DFT results

half-Heusler TiNiGe (space group F-43m, cubic) | PBEsol | mean electron mass 0.89 m_e
ordered Sc0.2Ga0.4Al0.4N (space group R3m, rhombohedral), pressure: 2.5 GPa | LDA | mean electron mass 1.46 m_e
B3 aluminum phosphide, [110], [001] shear strain component = +1.5% | PBE+D3 (remark: doubtful) | mean electron mass 0.32 m_e
MgZnCl4 (space group P2/m) | LDA | mean electron mass 0.40 m_e
RbAu (rubidium auride) (space group Pm-3m, cubic), cell parameters taken from CsAu | PBE+SOC | mean electron mass 0.30 m_e
CsAgF2 (space group P4/mmm) | PBEsol | mean electron mass 0.42 m_e
LaYAl2O6 (space group P4/mmm, tetragonal) | PBE | mean electron mass 0.53 m_e
Ba3Ti2O7 (space group Fmm2, orthorhombic), (001)-plane biaxial strain: +2% | r2SCAN+rVV10 | mean electron mass 1.04 m_e